Simulation summary

| Formula | Case | Theory | ⁶⁹Ga nuclear quadrupole coupling eQV_zz/h [MHz] | η_Q | N↑ − N↓ in the atom's Voronoi cell [electrons] | net s-electron spin within the atom's projector augmented-wave sphere [electrons] | PAW-sphere p spin population of the atom [electrons] | d contribution to the site's PAW-sphere spin magnetisation [electrons] |
|---|---|---|---|---|---|---|---|---|
| hexagonal gallium(III) nitride | Mn_Ga–Al_Ga complex, charge -1, spin 5/2, about C1 symmetry, nucleus: Ga with 4 N at 1.91 to 1.96 Å, 3.19 Å from the atom with the most spin | HSE06 hybrid DFT | -10.4 | 0.04 | 0.007 | 0.002 | 0.002 | 0.002 |